Compound; Symmetry; Method; Result
Fe2Rh2Al; R-3m, no. 166; r2SCAN meta-GGA; magnetic moment per atom 1.46 μ_B/atom
Rh7Al; Fm-3m, no. 225; r2SCAN meta-GGA; E_form of the lowest-energy stoichiometric antisite pair 0.75 eV
B2CS; P-4m2, no. 115; r2SCAN+rVV10; magnetic moment per atom 0.00 μ_B/atom
chalcopyrite silver aluminum disulfide; -; an optimally tuned hybrid (PBE-based, with a spin-orbit correction); computed energy difference ΔEg between the smallest direct and fundamental band gaps using the optimally tuned (OT) hybrid 0.00 eV